Simulation summary

formula; space group; case; theory; remark; result
a-InGaO (In:Ga = 1:1); -; In atom (bonded to 5 O at 2.06 to 2.29 Å), defect-free, melt-quenched sample 8; r2SCAN meta-GGA; "such values missed their lab check, which had only other elements; a learned potential made the glass"; "¹¹⁵In NQCC (C_Q) -159 MHz; quadrupolar asymmetry parameter ηQ 0.58"
WC; P-6m2; Bi migration by the vacancy mechanism, on W's site, paired with a vacancy of W; optB86b-vdW on r2SCAN geometries; "not checked against measurements; activation energies built on it missed their lab check"; "in-plane migration barrier, (001) plane 4.64 eV; upper bound on the 3D migration barrier 4.79 eV; energy of the highest solute–vacancy exchange transition state above the lowest-energy solute–vacancy pair 1.44 eV"
4H-silicon carbide; P6_3mc; pair made of boron incorporated on the carbon sublattice and an interstitial hydrogen atom, quasi-cubic C site, spin moment 1 μB in charge state -1 and 0 μB in charge state -2; HSE06 + one-dimensional multiphonon theory; "one charge is never the lowest (negative U); the pair isn't bound at some charges; one vibration describes it poorly; such values missed their lab check badly, and real capture can be far faster"; "σn(T = 300 K) for direct multiphonon capture of an electron at a defect of charge -1 4.4e-19 cm²; σn(T = 150 K) for direct multiphonon capture of an electron at a defect of charge -1 2.8e-20 cm²; σn(T = 450 K) for direct multiphonon capture of an electron at a defect of charge -1 2.5e-18 cm²; direct multiphonon rate coefficient for electron capture at T = 300 K into the defect with initial charge q = -1 8.6e-12 cm³/s; activation energy of the electron capture cross-section near 300 K, charge state -1 0.12 eV"
rhombohedral LAO; -; pair made of nitrogen incorporated on the oxygen sublattice and nitrogen incorporated on the oxygen sublattice, charge +3, C1 symmetry, atom: one of the defect's two N, with 1 N, 1 Al and 2 La as neighbours; r2SCAN meta-GGA; -; "highest single-atom vibrational wavenumber with all other atoms frozen 1350 cm^-1; ν̃_E (intermediate-stiffness axis, all other atoms fixed) 407 cm^-1; lowest principal Einstein frequency of the atom with the rest of the lattice held fixed 304 cm^-1"
a-InZnO (In:Zn = 2:1); -; "In atom (neighbours O at 2.05, 2.18, 2.19, 2.24 and 2.56 Å; H at 1.79 Å; nearest metal Zn at 3.02 Å; 1.79 Å from the defect) at an O vacancy holding two H (charge 0; as two H on metals; the missing O was bonded to 4 In; nearest metals In at 1.9 Å, In at 2.1 Å, In at 2.4 Å, In at 2.6 Å and In at 3.4 Å)"; r2SCAN meta-GGA; "such values missed their lab check, which had only other elements; a learned potential made the glass"; "¹¹⁵In NQCC (C_Q) -353 MHz; quadrupolar asymmetry parameter ηQ 0.58"
tetragonal polymorph of ZrO2 (P42/nmc) with titanium replacing 12.5% of the host cations; -; in-plane cell vectors of the polar phase's (001) plane scaled by 0% biaxial strain, own orientation of lowest energy, one special quasi-random Zr28Ti4O64 cell; HSE06 on r2SCAN+rVV10 geometries; the same calculation in r2SCAN+rVV10 missed its lab check; relative energy (polar Pca2_1 film = 0) 3.0 meV per formula unit
h-boron nitride; -; pair made of carbon incorporated on the nitrogen sublattice and an interstitial hydrogen atom, at the measured lattice, charge -1, spin 1/2, about C3v symmetry, nucleus: C with 1 H at 1.29 Å and 3 B at 1.51 Å, part of the defect, 1.29 Å from the atom with the most spin; HSE06 hybrid DFT; this charge is never the stable one; "isotropic ¹³C hyperfine coupling constant 95.3 MHz; ¹³C anisotropic hyperfine parameter b (A∥ = a + 2b) 3.77 MHz; net unpaired spin inside the atomic Voronoi polyhedron 0.075 electrons; net s-electron spin within the atom's projector augmented-wave sphere 0.013 electrons; p-orbital spin population in the atom's PAW sphere 0.017 electrons"
alpha-aluminum oxide; R-3c; nickel incorporated on the aluminum sublattice, charge 0, spin 1/2, about C1 symmetry, nucleus: O with 3 Al at 1.84 to 1.96 Å and 1 Ni at 2.01 Å, 2.01 Å from the atom with the most spin; DD-PBE0 on HSE06 geometries; -; "isotropic part of the ¹⁷O hyperfine tensor -44.4 MHz; electron–nuclear dipolar coupling constant T for ¹⁷O (A∥ = A_iso + 2T) -12.0 MHz; oxygen-17 quadrupole coupling constant (QCC) 2.67 MHz; net unpaired spin inside the atomic Voronoi polyhedron 0.061 electrons"